Calculated properties

TaPt2S3Se3 [P3m1, trigonal], neutral S monovacancy (VS) (site 2 of 3), 36-atom cell, chemical potentials of the pure elements / DFT-LDA (remark: doubtful: it includes the strain energy of another functional's geometry) / formation energy 2.49 eV
HgSnBi2(11-20) [R-3m, rhombohedral], d_slab = 8.8 Å / r2SCAN+rVV10 / DOS near EF (about ±0.2 eV) 0.592 states/eV per atom
Co4Al13 [Pnnm, orthorhombic], Hg atom occupying an Al lattice site (HgAl) (site 8 of 15), 1 out of 78 / DFT-LDA (remark: doubtful: it includes the strain energy of another functional's geometry) / substitutional energy 1.00 eV
TiW2NbO8(010) [Cmm2, orthorhombic], d_slab = 6.9 Å / PET-OMat-S (machine-learned potential) / surface formation energy 0.65 J/m²
A15 trimolybdenum silicide, Cu atom occupying a Si lattice site (CuSi), 1 out of 8 / HSE (remark: doubtful) / substitutional energy 1.70 eV
TiTa4NbGe3 [R3, rhombohedral] / PET-OMat-S (machine-learned potential) / ΔHf 0.03 eV atom⁻¹
ordered Mg0.75Zn0.25WO4 [C2, monoclinic] / PET-OMAD-S (machine-learned potential) / shear modulus (VRH average) 58.93 GPa / Hill-averaged Young's modulus 155.5 GPa / frequency of the highest optical mode at Γ in the computed cell 892.9 cm^-1 / E_mix (ref. ZnWO4 and MgWO4, both P2/c) -0.216 meV/atom / Voigt-Reuss-Hill Poisson ratio ν_VRH 0.319 / aggregate compressional wave velocity VP 5.580 km/s
zircon-type ZrSiO4 / GGA-PBEsol / lattice parameter a 6.618 Å / c-axis lattice parameter 5.986 Å; vs lab value: a = 6.58, c = 5.93 Å (zircon)
strontium tin oxide (SrSnO3) [Imma, orthorhombic] / SG4 / threshold energy for strong absorption (10 per micrometer) 3.194 eV / reflectivity R(λ = 589 nm) 15.09 % / n(589 nm) 2.271 / optical constant k at λ = 589 nm 0.002 / n(193 nm) 2.453 / optical constant k at λ = 193 nm 0.757
Ti3TaC2N2 [R-3m, rhombohedral], neutral H interstitial (H_i), 32-atom cell, chemical potentials of the pure elements / r²SCAN / formation energy 1.76 eV
KAs2 [C2/m, monoclinic], Cs atom occupying a K lattice site (CsK), 1 out of 12 / GGA-PBEsol / substitutional energy -0.01 eV
Sr2MnTe2F2 [P-4m2, tetragonal], neutral Sr-on-Mn antisite defect (SrMn), 28-atom cell, chemical potentials of the pure elements / HSE (remark: doubtful: it includes the strain energy of another functional's geometry) / formation energy -0.77 eV
Sr2ScPt4Zn3 [C222, orthorhombic], Cu atom occupying a Zn lattice site (CuZn) (5-fold site), 1 out of 9 / r²SCAN / substitutional energy 0.74 eV
Co3Ni4Al7 [Pm, monoclinic], neutral Al monovacancy (VAl) (site 1 of 7), 28-atom cell, chemical potentials of the pure elements / r2SCAN+rVV10 / formation energy 3.09 eV
V7PbAl4C4 [P-6m2, hexagonal], intermediate pair configuration / PET-OMAD-S (machine-learned potential) / pair binding energy (negative = bound) 0.181 eV
Y4ZnPdAu2Al8 [Cm] / BEEF-vdW / DOS near EF (about ±0.4 eV) 0.385 states/eV per atom